Computed values

r²SCAN+rVV10 run on tetragonal CuAu2InTe4 in I-42m, #121 finished: imaginary part of the dielectric constant due to interband transitions at 3 eV = 4.9, imaginary part of the dielectric constant due to interband transitions at 5 eV = 9.7
DFT (r2SCAN) run on Mg8NiSn2 in Immm finished: imaginary part of the dielectric constant due to interband transitions at 3 eV = 15, imaginary part of the dielectric constant due to interband transitions at 5 eV = 2.6
DFT (r2SCAN) run on monoclinic Y6As5Se in C2/m, #12 finished: imaginary part of the dielectric constant due to interband transitions at 0.5 eV = 0.38, imaginary part of the dielectric constant due to interband transitions at 0.75 eV = 0.13, imaginary part of the dielectric constant due to interband transitions at 1 eV = 0.07, imaginary part of the dielectric constant due to interband transitions at 1.25 eV = 0.04, imaginary part of the dielectric constant due to interband transitions at 1.5 eV = 0.60, imaginary part of the dielectric constant due to interband transitions at 2 eV = 6.8
DFT (r2SCAN) run on monoclinic Rh2GaP in P2_1/c, #14 finished: imaginary part of the dielectric constant due to interband transitions at 3 eV = 14, imaginary part of the dielectric constant due to interband transitions at 5 eV = 10
DFT (r2SCAN) run on trigonal YPdPtIn in P-3m1, #164 finished: imaginary part of the dielectric constant due to interband transitions at 3 eV = 8.6, imaginary part of the dielectric constant due to interband transitions at 5 eV = 7.9
DFT (r2SCAN) run on tetragonal Ti3PdAl4 in P4/mmm, #123 finished: imaginary part of the dielectric constant due to interband transitions at 0.5 eV = 59, imaginary part of the dielectric constant due to interband transitions at 0.75 eV = 43, imaginary part of the dielectric constant due to interband transitions at 1 eV = 32, imaginary part of the dielectric constant due to interband transitions at 1.25 eV = 25, imaginary part of the dielectric constant due to interband transitions at 1.5 eV = 23, imaginary part of the dielectric constant due to interband transitions at 2 eV = 18
DFT (r2SCAN) run on MgZnIn in P63/mmc finished: imaginary part of the dielectric constant due to interband transitions at 0.5 eV = 173, imaginary part of the dielectric constant due to interband transitions at 0.75 eV = 118, imaginary part of the dielectric constant due to interband transitions at 1 eV = 72, imaginary part of the dielectric constant due to interband transitions at 1.25 eV = 61, imaginary part of the dielectric constant due to interband transitions at 1.5 eV = 39, imaginary part of the dielectric constant due to interband transitions at 2 eV = 19
DFT (r2SCAN) run on RbMg4Tl5 in P4/mmm finished: imaginary part of the dielectric constant due to interband transitions at 3 eV = 16, imaginary part of the dielectric constant due to interband transitions at 5 eV = 1.9
DFT (r2SCAN) run on tetragonal NiIr3Zn4 in I4/mmm, #139 finished: imaginary part of the dielectric constant due to interband transitions at 0.5 eV = 60, imaginary part of the dielectric constant due to interband transitions at 0.75 eV = 33, imaginary part of the dielectric constant due to interband transitions at 1 eV = 20, imaginary part of the dielectric constant due to interband transitions at 1.25 eV = 16, imaginary part of the dielectric constant due to interband transitions at 1.5 eV = 14, imaginary part of the dielectric constant due to interband transitions at 2 eV = 14
DFT (r2SCAN) run on tetragonal CaAl4 in I4/mmm, #139 finished: imaginary part of the dielectric constant due to interband transitions at 3 eV = 22, imaginary part of the dielectric constant due to interband transitions at 5 eV = 3.7
DFT (r2SCAN) run on orthorhombic WRu3 in Pmmn, #59 finished: imaginary part of the dielectric constant due to interband transitions at 0.5 eV = 117, imaginary part of the dielectric constant due to interband transitions at 0.75 eV = 63, imaginary part of the dielectric constant due to interband transitions at 1 eV = 48, imaginary part of the dielectric constant due to interband transitions at 1.25 eV = 44, imaginary part of the dielectric constant due to interband transitions at 1.5 eV = 46, imaginary part of the dielectric constant due to interband transitions at 2 eV = 35
DFT (r2SCAN) run on Mg4AgIn7 in C2/m finished: imaginary part of the dielectric constant due to interband transitions at 0.5 eV = 187, imaginary part of the dielectric constant due to interband transitions at 0.75 eV = 92, imaginary part of the dielectric constant due to interband transitions at 1 eV = 63, imaginary part of the dielectric constant due to interband transitions at 1.25 eV = 47, imaginary part of the dielectric constant due to interband transitions at 1.5 eV = 36, imaginary part of the dielectric constant due to interband transitions at 2 eV = 21
DFT (r2SCAN) run on tetragonal CaLa3Au4 in I4/mmm, #139 finished: imaginary part of the dielectric constant due to interband transitions at 0.5 eV = 61, imaginary part of the dielectric constant due to interband transitions at 0.75 eV = 37, imaginary part of the dielectric constant due to interband transitions at 1 eV = 24, imaginary part of the dielectric constant due to interband transitions at 1.25 eV = 15, imaginary part of the dielectric constant due to interband transitions at 1.5 eV = 14, imaginary part of the dielectric constant due to interband transitions at 2 eV = 14
DFT (r2SCAN) run on tetragonal ScCu12 in I4/mmm, #139 finished: imaginary part of the dielectric constant due to interband transitions at 3 eV = 12, imaginary part of the dielectric constant due to interband transitions at 5 eV = 4.3
DFT (r2SCAN) run on tetragonal Zr5GeSb2 in I4/mcm, #140 finished: imaginary part of the dielectric constant due to interband transitions at 0.5 eV = 61, imaginary part of the dielectric constant due to interband transitions at 0.75 eV = 46, imaginary part of the dielectric constant due to interband transitions at 1 eV = 35, imaginary part of the dielectric constant due to interband transitions at 1.25 eV = 28, imaginary part of the dielectric constant due to interband transitions at 1.5 eV = 19, imaginary part of the dielectric constant due to interband transitions at 2 eV = 16
DFT (r2SCAN) run on cubic CeMnNi4 in F-43m, #216 finished: imaginary part of the dielectric constant due to interband transitions at 0.5 eV = 60, imaginary part of the dielectric constant due to interband transitions at 0.75 eV = 58, imaginary part of the dielectric constant due to interband transitions at 1 eV = 56, imaginary part of the dielectric constant due to interband transitions at 1.25 eV = 49, imaginary part of the dielectric constant due to interband transitions at 1.5 eV = 38, imaginary part of the dielectric constant due to interband transitions at 2 eV = 28
DFT (r2SCAN) run on monoclinic TiAu2Zn6 in C2/m, #12 finished: imaginary part of the dielectric constant due to interband transitions at 3 eV = 19, imaginary part of the dielectric constant due to interband transitions at 5 eV = 4.0
DFT (r2SCAN) run on monoclinic SrMg9Zn3 in C2/m, #12 finished: imaginary part of the dielectric constant due to interband transitions at 3 eV = 6.0, imaginary part of the dielectric constant due to interband transitions at 5 eV = 1.4
DFT (r2SCAN) run on CaRh2Zn2 in P4/mbm finished: imaginary part of the dielectric constant due to interband transitions at 3 eV = 12, imaginary part of the dielectric constant due to interband transitions at 5 eV = 6.8
DFT (r2SCAN) run on Ca3Rh2In3 in P-62m finished: imaginary part of the dielectric constant due to interband transitions at 3 eV = 8.1, imaginary part of the dielectric constant due to interband transitions at 5 eV = 3.6
r²SCAN+rVV10 run on orthorhombic BaAuAs2 in Cmcm, #63 finished: imaginary part of the dielectric constant due to interband transitions at 3 eV = 9.3, imaginary part of the dielectric constant due to interband transitions at 5 eV = 7.8
DFT (r2SCAN) run on tungsten (W) finished: imaginary part of the dielectric constant due to interband transitions at 0.5 eV = 16, imaginary part of the dielectric constant due to interband transitions at 0.75 eV = 27, imaginary part of the dielectric constant due to interband transitions at 1 eV = 20, imaginary part of the dielectric constant due to interband transitions at 1.25 eV = 16, imaginary part of the dielectric constant due to interband transitions at 1.5 eV = 18, imaginary part of the dielectric constant due to interband transitions at 2 eV = 25
DFT (r2SCAN) run on cubic Cu7As in Fm-3m, #225 finished: imaginary part of the dielectric constant due to interband transitions at 3 eV = 7.5, imaginary part of the dielectric constant due to interband transitions at 5 eV = 6.2
DFT (r2SCAN) run on tetragonal ScPd14Te in P4/mmm, #123 finished: imaginary part of the dielectric constant due to interband transitions at 3 eV = 15, imaginary part of the dielectric constant due to interband transitions at 5 eV = 5.6
DFT (r2SCAN) run on orthorhombic Hf3GeB in Cmcm, #63 finished: imaginary part of the dielectric constant due to interband transitions at 0.5 eV = 45, imaginary part of the dielectric constant due to interband transitions at 0.75 eV = 31, imaginary part of the dielectric constant due to interband transitions at 1 eV = 24, imaginary part of the dielectric constant due to interband transitions at 1.25 eV = 21, imaginary part of the dielectric constant due to interband transitions at 1.5 eV = 21, imaginary part of the dielectric constant due to interband transitions at 2 eV = 18
DFT (r2SCAN) run on orthorhombic Ba2Pd8P in Amm2, #38 finished: imaginary part of the dielectric constant due to interband transitions at 0.5 eV = 42, imaginary part of the dielectric constant due to interband transitions at 0.75 eV = 34, imaginary part of the dielectric constant due to interband transitions at 1 eV = 30, imaginary part of the dielectric constant due to interband transitions at 1.25 eV = 28, imaginary part of the dielectric constant due to interband transitions at 1.5 eV = 22, imaginary part of the dielectric constant due to interband transitions at 2 eV = 19
DFT (r2SCAN) run on tetragonal Sc5Ru4Hg in P4/mmm, #123 finished: imaginary part of the dielectric constant due to interband transitions at 3 eV = 14, imaginary part of the dielectric constant due to interband transitions at 5 eV = 12
DFT (r2SCAN) run on orthorhombic Pd5Zn3 in Pbam, #55 finished: imaginary part of the dielectric constant due to interband transitions at 3 eV = 9.9, imaginary part of the dielectric constant due to interband transitions at 5 eV = 4.8
DFT (r2SCAN) run on orthorhombic Hf5Ni2Pt in Ibam, #72 finished: imaginary part of the dielectric constant due to interband transitions at 0.5 eV = 87, imaginary part of the dielectric constant due to interband transitions at 0.75 eV = 61, imaginary part of the dielectric constant due to interband transitions at 1 eV = 45, imaginary part of the dielectric constant due to interband transitions at 1.25 eV = 36, imaginary part of the dielectric constant due to interband transitions at 1.5 eV = 28, imaginary part of the dielectric constant due to interband transitions at 2 eV = 21
DFT (r2SCAN) run on orthorhombic Y2Al in Cmcm, #63 finished: imaginary part of the dielectric constant due to interband transitions at 0.5 eV = 27, imaginary part of the dielectric constant due to interband transitions at 0.75 eV = 35, imaginary part of the dielectric constant due to interband transitions at 1 eV = 26, imaginary part of the dielectric constant due to interband transitions at 1.25 eV = 24, imaginary part of the dielectric constant due to interband transitions at 1.5 eV = 23, imaginary part of the dielectric constant due to interband transitions at 2 eV = 24
DFT (r2SCAN) run on YZnAl2 in Cmcm finished: imaginary part of the dielectric constant due to interband transitions at 3 eV = 21, imaginary part of the dielectric constant due to interband transitions at 5 eV = 6.7
DFT (r2SCAN) run on orthorhombic Sr3Ge4 in Immm, #71 finished: imaginary part of the dielectric constant due to interband transitions at 0.5 eV = 21, imaginary part of the dielectric constant due to interband transitions at 0.75 eV = 25, imaginary part of the dielectric constant due to interband transitions at 1 eV = 17, imaginary part of the dielectric constant due to interband transitions at 1.25 eV = 9.2, imaginary part of the dielectric constant due to interband transitions at 1.5 eV = 6.2, imaginary part of the dielectric constant due to interband transitions at 2 eV = 7.4